1. Ga₃AlTeSe₃ (P3m1, #156): r²SCAN+D3(BJ)-ATM calculated largest eigenvalue gap in the neighborhood of the Fermi level 0.975 eV, calculated energy gap between occupied and unoccupied states 0.975 eV
2. cubic cupric chromite, neutral Cr-on-Cu antisite defect, supercell of 28 atoms: r2SCAN meta-GGA average outward breathing displacement of the defect's nearest neighbours -0.088 Å, maximum host-atom displacement 0.093 Å